{"formula": "Ti3C2Cr", "sg": "P6_3/mmc", "xc": "PET-OMat-S (machine-learned potential)", "incompressibility [GPa]": 214}